DFT results

[r2SCAN+rVV10] Mg-doped tetragonal (P42/nmc) Hf₀.₅Zr₀.₅O₂ with Mg on 6.25% of cation sites and compensating vacancies on 3.12% of O sites, in-plane lattice fixed to the polar phase's (111) plane at 0% biaxial strain, most stable orientation of this phase, one Hf₁₅Zr₁₅Mg₂O₆₂ special quasirandom structure (remark: the tetragonal cell is distorted, and is tetragonal only on average): volume per cation = 33.04 Å^3, half the trace of the in-plane stress tensor (tensile positive) = -0.3 GPa
[r2SCAN+rVV10] polar orthorhombic HfO₂ with Ce substituting for 6.25% of the cations, (001) layer under equibiaxial strain of -2%, one Hf₃₀Ce₂O₆₄ special quasi-random cell, domain-wall-free switching through Pbcm with oxygen displaced across the cation layers: transition-state cell volume normalised by the number of cation sites = 32.47 Å^3, computed band-gap energy (at the transition state) = 2.32 eV
[r2SCAN+rVV10] wurtzite Al0.75Sc0.25N with Ga on 16.7% of the cation sites, stress-free, one quasi-random Al28Sc12Ga8N48 cell, uniform polarization reversal through the layered hexagonal structure: transition-state cell volume normalised by the number of cation sites = 21.62 Å^3, saddle-point c/a ratio = 1.275, computed band-gap energy (at the transition state) = 2.32 eV
[r2SCAN+rVV10] polar orthorhombic (Pca21) HfO2 with C on 6.25% of the cation sites, stress-free, one quasi-random Hf30C2O64 cell, lowest unconstrained path found for polarization reversal in 32 formula units: transition-state cell volume normalised by the number of cation sites = 34.32 Å^3, computed band-gap energy (at the transition state) = 3.60 eV
[r2SCAN+rVV10] t-phase Hf₀.₅Zr₀.₅O₂ (space group P42/nmc) with 9.38 cation% Al and 9.38 cation% P, σ = 0, single SQS configuration, Hf₁₃Zr₁₃Al₃P₃O₆₄ (remark: the tetragonal cell is distorted, and is tetragonal only on average): volume per cation = 32.67 Å^3
[r2SCAN+rVV10] charge-compensated Ga/Sc co-doped polar orthorhombic ZrO₂ (Pca2_1) with Ga on 6.25% and Sc on 6.25% of cation sites and vacancies on 3.12% of O sites, σ = 0, single SQS configuration, Zr₂₈Ga₂Sc₂O₆₂ (remark: the polar phase is strongly distorted): volume per cation = 33.80 Å^3, average polar distortion amplitude per anion, measured from the fluorite positions = 0.188 Å
[r2SCAN+rVV10] HfO₂ (polar orthorhombic Pca2₁) doped with Sr on 3.12% of the cation sublattice and charge-balanced by vacancies on 1.56% of O sites, (111) epitaxial film, -2% biaxial strain, alloy modeled by one Hf₃₁SrO₆₃ SQS: volume per cation = 32.57 Å^3, average polar distortion amplitude per anion, measured from the fluorite positions = 0.296 Å, half the trace of the in-plane stress tensor (tensile positive) = -8.5 GPa
[r2SCAN+rVV10] polar orthorhombic ZrO₂ (space group Pca2_1) with 12.5% of the cations replaced by Gd and 12.5% by Ta, σ = 0, single SQS configuration, Zr₂₄Gd₄Ta₄O₆₄: volume per cation = 34.37 Å^3, average polar distortion amplitude per anion, measured from the fluorite positions = 0.284 Å
[r2SCAN+rVV10] Sc-doped wurtzite GaN with Sc on 41.7% of cation sites, (0001) epitaxial film, -1% biaxial strain, alloy modeled by one Ga₂₈Sc₂₀N₄₈ SQS: volume per cation = 24.73 Å^3, c/a ratio = 1.590, average internal parameter u = 0.3845, half the trace of the in-plane stress tensor (tensile positive) = -2.7 GPa
[r2SCAN+rVV10] Ga-doped wurtzite AlN with Ga on 50% of cation sites, cell relaxed to zero stress, single Al₂₄Ga₂₄N₄₈ SQS, all units switched together via the layered hexagonal phase: transition-state cell volume normalised by the number of cation sites = 20.76 Å^3, saddle-point c/a ratio = 1.340, computed band-gap energy (at the transition state) = 2.80 eV
[r2SCAN+rVV10] Sc-doped wurtzite AlN with Sc on 8.33% of cation sites, (0001) epitaxial film, +3% biaxial strain, alloy modeled by one Al₄₄Sc₄N₄₈ SQS: volume per cation = 22.08 Å^3, c/a ratio = 1.505, average internal parameter u = 0.3949, half the trace of the in-plane stress tensor (tensile positive) = 11.6 GPa
[r2SCAN+rVV10] ZrO₂ (polar orthorhombic Pca2₁) doped with Gd on 6.25% of the cation sublattice and charge-balanced by vacancies on 1.56% of O sites, (111) layer under equibiaxial strain of -1%, one Zr₃₀Gd₂O₆₃ special quasi-random cell, domain-wall-free switching through Pbcm with oxygen displaced across the cation layers (remark: 4f levels left out): transition-state cell volume normalised by the number of cation sites = 33.41 Å^3, computed band-gap energy (at the transition state) = 3.53 eV
[r2SCAN+rVV10] Ba-doped tetragonal (P42/nmc) HfO₂ with Ba on 3.12% of cation sites and compensating vacancies on 1.56% of O sites, in-plane lattice fixed to the polar phase's (111) plane at +1% biaxial strain, most stable orientation of this phase, one Hf₃₁BaO₆₃ special quasirandom structure (remark: the tetragonal cell is distorted, and is tetragonal only on average): volume per cation = 33.50 Å^3, half the trace of the in-plane stress tensor (tensile positive) = 2.3 GPa
[r2SCAN+rVV10] antipolar Pbca phase of HfO₂ with Sc and Ta substituted on 12.5% and 12.5% of the cation sites, respectively, σ = 0, single SQS configuration, Hf₂₄Sc₄Ta₄O₆₄: volume per cation = 32.46 Å^3
[r2SCAN+rVV10] Pb-doped tetragonal (P42/nmc) ZrO₂ with Pb on 3.12% of cation sites and compensating vacancies on 1.56% of O sites, σ = 0, single SQS configuration, Zr₃₁PbO₆₃: volume per cation = 33.80 Å^3
[r2SCAN+rVV10] charge-compensated Y/Ce co-doped polar orthorhombic ZrO₂ (Pca2_1) with Y on 6.25% and Ce on 3.12% of cation sites and vacancies on 1.56% of O sites, stress-free, one SQS (Zr₂₉Y₂CeO₆₃), homogeneous switching, polar layers become spacers and spacers become polar: transition-state cell volume normalised by the number of cation sites = 34.48 Å^3, computed band-gap energy (at the transition state) = 2.33 eV